Formula & Space group & System & Method & Remark & Result \\
\hline
cubic boron nitride & F-43m, cubic & arsenic on the nitrogen site at the undissociated screw dislocation, b = 1/2⟨110⟩, ξ ∥ ⟨110⟩, lowest-energy core among those found, 10.2 Å of line per defect & r2SCAN & this method missed its lab check in Si & defect–dislocation binding energy for q = 0, positive for attraction 1.16 eV; defect–dislocation binding energy for q = +1, positive for attraction 2.27 eV \\
α-quartz SiO2(10-10) with 7.6 vicinal silanols per nm² & - & band of the Si-O stretch of OH bonded to Si (the higher in wavenumber of 2 such; 3 modes per cell) at the reacting site before the step O-H* + HfCl4 → O-HfCl3* + HCl, 1.3 nm² cell & r2SCAN+rVV10 & such values missed their lab check in r2SCAN+rVV10 & position of the band's lowest-lying mode in the harmonic approximation 956 cm^-1; position of the band's highest-lying mode in the harmonic approximation 977 cm^-1 \\
wurtzite AlN(0001) film sandwiched between two Al(111) electrodes under short-circuit boundary conditions & - & 8 cation planes thick, fcc Al strained to fit the film, abrupt single-domain model, polarized from bottom to top, with one N vacancy in the outermost layer at the bottom interface, one per 58 Å², neutral cell & r2SCAN+rVV10 & not checked against measurements; an electrode reconstructed & distance from the vacancy to the nearest N atom after relaxation 2.94 Å; distance from the vacancy to the nearest Al atom after relaxation 1.78 Å \\
Sc–O bond cleavage by HCl in the scandium silicate cluster model Sc(OH)2(H2O)-OSi(OH)3 in aqueous solution & - & explicit solvation by 3 extra waters, 1 molar etchant in preassociated form, bond from metal to entering group formed first & ωB97M-V/C-PCM//B3LYP-D4 & this method missed its lab check; includes the metal's uptake of water; the metal may hold too few waters; forms with a further bridge, which can be much lower, were left out & ΔG of the product complex vs. separated reactants (25 °C) -94.9 kJ/mol \\
Ti(C6H6)2* → Ti(C6H6)* + C6H6* on N/Ti-terminated TiN(100) & - & - & rev-vdW-DF2 & this method puts whole depositions too far uphill & energy of reaction with all species adsorbed separately 0.20 eV \\
hydrogen interstitial defect in amorphous In-Hf-Zn oxide of metal composition In:Hf:Zn = 3:1:2 & - & average over sites & r2SCAN & a learned potential made the glass; not checked against measurements; in r2SCAN it would probably ionise first at some sites & minimum single-hop migration barrier of H among metal sites, q = -1 0.95 eV; ΔE‡ of the lowest-barrier hop from H on metal to hydroxyl, defect charge -1 1.05 eV \\
corundum (aluminium oxide) & - & (Si_Al + Ca_Al) complex, charge -1, spin 1/2, about C1 symmetry, nucleus: O with 1 Si at 1.75 Å and 3 Al at 1.87 to 2.15 Å, 1.75 Å from the atom with the most spin & r2SCAN on HSE06 geometries & this charge is never the stable one & ¹⁷O nuclear quadrupole coupling e²Qq/h -3.17 MHz; Voronoi spin population of the atom 0.054 electrons \\
amorphous form of Ga2O3 & - & O atom (bonded to 3 Ga; 3.41 Å from the defect) at an O vacancy (charge +2; the missing O was bonded to 4 Ga; nearest metals Ga at 2.1 Å, Ga at 2.1 Å, Ga at 2.3 Å, Ga at 2.4 Å and Ga at 3.1 Å) & r2SCAN & not checked against measurements; a learned potential made the glass; without the cell's charged background, about 0.2 eV higher per unit of positive charge; with the core hole its sign may differ & O 1s binding energy shift in the initial-state approximation, relative to the O mean in the pristine film 0.52 eV; change in the atom's initial-state O 1s binding energy on introducing the defect 0.13 eV \\
HCl-treated amorphous InGaZnO4 (bare before treatment, 6.0 HCl/nm² adsorbed) & - & surface unit cell of 1.16 nm² & r2SCAN+rVV10 & a rebuilt layer, which a real surface needn't reach; one patch of a glass that a learned potential made & mean Bader charge of lifted surface O bonded to 2 H from the added atoms, before modification -1.22 e; final mean Bader charge on lifted surface O with 2 bonds to added H -1.20 e \\
(CH3)2NNH2/Rh(111) (methylcyclopentadienyl precoverage 1.9 nm⁻²) & - & 1.57 nm² surface supercell & rev-vdW-DF2 & - & net QTAIM charge on the adsorbate 0.12 e; work-function difference between the surface with and without the adsorbate -0.13 eV; upper end of the adsorbate's harmonic vibrational spectrum 3197 cm^-1 \\
dissociation of adsorbed CH3CH2OH into adsorbed CH2CH2OH and H on CH2CHCHCH2-precovered Mo(110) (1.8 CH2CHCHCH2 per nm²) & - & 1.12 nm² surface supercell & rev-vdW-DF2 & not checked against measurements; the layer has a lower arrangement that the search missed & energy of reaction with all species adsorbed separately -0.57 eV \\
bare Al(111) & - & surface Al atom (bonded to 8 Al, and to F of the adsorbate; 0.1 Å above the adsorbate-free surface's top heavy atom) beside the adsorbed product of the step WF5* → WF4* + F* (earlier: WF6 dissociates at its bond to F), coverage 0.91 per nm² & r2SCAN+rVV10 & not fully relaxed in its magnetic state; may be in another magnetic state; the product may have lower forms & smallest bond length d(Al–Al) 2.77 Å; longest Al–Al bond 2.92 Å; surface–adsorbate Al–F bond length 1.95 Å \\